DFT results

Within GGA-PBEsol, La<sub>6</sub>Ga<sub>2</sub>NO (Fm-3m) is found to have an atomic volume of 24.5 Å³ per atom.
In<sub>2</sub>GaP<sub>3</sub> (P3m1) (under biaxial strain of -0.75% in the (0001) plane) was studied in PBEsol+D3(BJ), where its atomic volume equals 22.8 Å³ per atom.
Within mBEEF, Ru<sub>2</sub>NiAl<sub>3</sub> (P4/mmm) is found to have an atomic volume of 12.7 Å³ per atom.
Within optB88-vdW, SnHfSi<sub>2</sub>O<sub>7</sub> (C2) is found to have an atomic volume of 12.9 Å³ per atom.
ordered Cd<sub>0.8</sub>Hg<sub>0.2</sub>S<sub>0.2</sub>Se<sub>0.8</sub> (R3m) (under biaxial strain of +0.8% in the (0001) plane) was studied in SOGGA, where its atomic volume equals 27.6 Å³ per atom.
Within GGA-PBEsol, ordered Ta<sub>0.75</sub>Nb<sub>0.25</sub>W (Cmmm) is found to have an atomic volume of 16.5 Å³ per atom.
ordered Sc<sub>0.25</sub>Al<sub>0.75</sub>N (R3m) (under biaxial strain of +0.75% in the (0001) plane) was studied in PET-MAD-S 1.6 (machine-learned potential), where its atomic volume equals 11.5 Å³ per atom.
Sc<sub>2</sub>InN<sub>3</sub> (C2/m) was studied in GGA-PBEsol, where its atomic volume equals 11.6 Å³ per atom.
MgPd<sub>5</sub> (Cmmm) (external pressure of 3 GPa) was studied in vdW-DF-cx, where its atomic volume equals 14.6 Å³ per atom.
Within DFT-LDA, Rb2YGaBr6 (R-3) is found to have an atomic volume of 33.0 Å³ per atom.
Ge<sub>7</sub>C (Amm2) was studied in HSE12, where its atomic volume equals 19.8 Å³ per atom.
Within PBEsol+D3, NaTlS (P3m1) is found to have an atomic volume of 25.8 Å³ per atom.
CdCu<sub>6</sub>In (P-6m2) was studied in HSE, where its atomic volume equals 14.2 Å³ per atom.
hexagonal antiperovskite Ba<sub>3</sub>NSb (P6<sub>3</sub>/mmc) was studied in HISS, where its atomic volume equals 33.1 Å³ per atom.
Within HISS, BaAg2SiSe4 (I-42m) (+1% biaxial strain in the (001) plane) is found to have an atomic volume of 26.5 Å³ per atom.
Nb<sub>3</sub>Fe<sub>3</sub>Ni<sub>3</sub>In<sub>2</sub>Ga (Imm2) was studied in GGA-PBEsol, where its atomic volume equals 13.8 Å³ per atom.